η2-CuAl, neutral vacancy on the Al sublattice (V_Al) (next to 6 Al and 6 Cu), supercell size: 30 atoms, chemical potential limit: Cu-rich
functional: PET-MAD-S 1.6 (machine-learned potential)
defect formation energy: 0.82 eV

CuAu-ordered Ga2PAs, neutral O at an interstitial site (O_i), 32-atom cell, μ_i = μ_i(pure element)
functional: MACE-MPA-0 (machine-learned potential)
defect formation energy: -1.53 eV

IrNiSi2 (Pmm2), neutral Ir vacancy, 32-atom cell, from the pure elements
functional: DFT (PBEsol)
defect formation energy: 1.94 eV

Sn4S5Se3 (P3m1), neutral S vacancy (site 1 of 5), 36-atom cell, from the pure elements
functional: PBE+D3(BJ)
defect formation energy: 1.57 eV

Cd4S3Se (P3m1), neutral S vacancy (site 3 of 3), 32-atom cell, from the pure elements
functional: PET-OMAD-S (machine-learned potential)
defect formation energy: 2.65 eV

CdZnGa4O8 (F-43m), neutral Cd-on-Ga antisite, 28-atom cell, from the pure elements
functional: DFT (PBEsol)
defect formation energy: 4.14 eV

Co3O4 (Fd-3m), neutral N interstitial, 28-atom cell, Co-rich
functional: DFT (PBE)
defect formation energy: 3.64 eV

AlGaCu2Se4 (#82), neutral Se interstitial (Se_i), 40-atom cell, μ_i = μ_i(pure element)
functional: DFT-LDA
defect formation energy: 2.18 eV